First-principles data

compound, space group, case, functional, remark, result
TaMoSi, Pnma, "(100) surface, 10.2 Å film", PBEsol, -, work function φ 3.69 eV
β-WP2, -, "substitutional Ag impurity at the W site, 8.33% Ag doping", HSE12s, "doubtful: the average over energy may be far from the value at the Fermi level itself, and can even change the other way", DOS near EF (about ±0.4 eV) 0.139 states/eV per atom
WMoC, P-3m1, -, MACE-MPA-0 (machine-learned potential), -, volume 12.5 Å³/atom
Rb2HgO2, "I4/mmm, tetragonal", "(110) facet, 11.6 Å thick layer", MACE-MPA-0 (machine-learned potential), -, surface energy per unit area 0.18 J/m2
CdO, "P63/mmc, hexagonal", "(0001) facet, 9.5 Å thick layer", r2SCAN, -, electron affinity 4.69 eV
Ge7Si3C4, "Cm, monoclinic", "neutral native Ge interstitial, 42-atom cell, chemical potentials of the pure elements", r2SCAN+D3(BJ), -, formation energy 2.14 eV
Hf6N5, "C2/m, monoclinic", "(110) facet, 13.7 Å thick layer", r2SCAN, -, DOS near EF (about ±0.2 eV) 0.393 states/eV per atom
Ag4Al, "I4/m, tetragonal", -, SevenNet-l3i5 (machine-learned potential), -, formation energy -0.06 eV/atom
Cs2NaErF6, I4/mmm, "Rb substituting for Cs, 1 in 6", PBEsol, not the ground state, "a 6.344 angstrom; c-axis lattice parameter 8.951 angstrom; doped-site bond distance d_avg, averaged over the 12 nearest neighbours 3.135 angstrom; relative variation of the volume per atom -0.940 %"
NdSc3O8, "Cm, monoclinic", -, PBEsol+U, -, theoretical band gap Eg 3.24 eV
MgCd5Se2Te4, "P3m1, trigonal", "substitutional Br impurity at the Te site (site 3 of 4), 1 in every 12 substituted", r2SCAN, -, substitution energy E_sub 0.59 eV
NbMoS2Se2, -, "substitutional Te impurity at the S site (next to 1 Mo and 2 Nb) in a sheet, 1 in every 12 substituted", r2SCAN, doubtful, work function φ 5.65 eV
CaZr3N4, "P63/mmc, hexagonal", "substitutional Hf impurity at the Zr site (site 2 of 2), 1 in every 18 substituted", PET-OMAD-S (machine-learned potential), -, substitution energy E_sub -0.14 eV
Mn2Rh9Cu, P4/mmm, "neutral Mn-on-Cu antisite, 48-atom cell", r2SCAN, -, average displacement of first-nearest-neighbor atoms away from the defect site 0.015 angstrom; maximum atomic displacement in the host lattice 0.019 angstrom
HfAgGe2, P4/nmm, "Al substituting for Ge (next to 4 Ge and 4 Hf), 1 in 16", r2SCAN+SOC, -, DOS near EF (about ±0.4 eV) 0.387 states/eV per atom
Au2Cu3Zn3, Pmmm, "neutral Zn-on-Au antisite, 32-atom cell, from the pure elements", SevenNet-l3i5 (machine-learned potential), -, formation energy 0.21 eV
SrFeCr2O8, "P-3m1, trigonal", "neutral O-site vacancy (1-fold site), cell size N_atoms = 36", r2SCAN, "doubtful: the run may have ended in a false, metastable or unconverged electronic or spin state", DOS near EF (about ±0.4 eV) 0.277 states/eV per atom; DOS spin polarization near EF -41.31 %; total magnetic moment per cell 15.03 Bohr magnetons
Ba4Ag2Ga, "R-3m, rhombohedral", "neutral Ba-site vacancy (13-fold site), cell size N_atoms = 28", mBEEF, -, DOS near EF (about ±0.4 eV) 0.820 states/eV per atom
Ta5WC6, "C2/m, monoclinic", "(100) facet, 14.1 Å thick layer", HSE06, -, theoretical band gap Eg 0.00 eV
Zn3CdSSe2Te, "Ima2, orthorhombic", -, Stillinger-Weber (force field), -, "Voigt–Reuss–Hill shear modulus 32.85 GPa; Young's modulus (Voigt–Reuss–Hill average) 85.51 GPa; highest Gamma-point phonon wavenumber of the calculated cell 408.6 cm^-1; energy of mixing ΔE_mix (reference states: Cd4SSe2Te and Zn4SSe2Te, both in space group Amm2) 11.39 meV atom⁻¹; Poisson's ratio (Voigt–Reuss–Hill average) 0.302; polycrystalline longitudinal sound velocity 4.684 km/s"
Ca2MgRh2, "P4/mbm, tetragonal", "(100) facet, 6.9 Å thick layer", r2SCAN, -, nearest-neighbor distance averaged over all atoms 2.688 angstrom; slab thickness d between the centres of the outermost atoms 6.083 angstrom; minimum interatomic distance 2.510 angstrom
ZnAl4As4Se, "R3m, rhombohedral", "(11-20) facet, 4.0 Å thick layer", PBEsol, -, valence band maximum below the vacuum level 5.63 eV
Ni5Pd3B4, "Cm, monoclinic", -, r2SCAN, doubtful: the cell and its end members may not have kept one structure, "energy of mixing ΔE_mix (reference states: Pd2B and Ni2B, both in space group Pnnm) 90.92 meV atom⁻¹"
NbRu5Si4, "P4/mmm, tetragonal", "(110) facet, 4.1 Å thick layer", PET-OMAD-S (machine-learned potential), -, surface energy per unit area 2.12 J/m2
V4CrMo4, "C2/m, monoclinic", -, PBEsol, -, theoretical band gap Eg 0.00 eV
monoclinic HfO2, "P21/c, monoclinic", "(110) facet, 3.6 Å thick layer", LDA, -, valence band maximum below the vacuum level 6.91 eV
Cu2In2S3Te, C2, "Ag substituting for Cu, 1 in 8", r2SCAN+SOC, doubtful: it includes the strain energy of another functional's geometry, substitution energy E_sub 0.25 eV
LaYbO3, "Pnma, orthorhombic", "(100) facet, 9.0 Å thick layer", HSE06, -, DOS near EF (about ±0.2 eV) 0.592 states/eV per atom
ZrPtSe2Te2, "P-3m1, trigonal", "neutral Se-site vacancy, cell size N_atoms = 24", r2SCAN+SOC, -, DOS near EF (about ±0.4 eV) 0.369 states/eV per atom
K4In4AsP3, P1, -, HSE06, doubtful, effective mass of electrons 0.22 m0
RbLiHgF6, "P312, trigonal", "(11-20) facet, 5.4 Å thick layer", HSE06, -, theoretical smallest valence-to-conduction band gap at the same k-point 1.609 eV
NbSn2PtS8, "P2/m, monoclinic", "freestanding sheet, 1-layer", PET-OMat-S (machine-learned potential), doubtful: it includes the strain energy of another functional's geometry, formation energy -0.47 eV/atom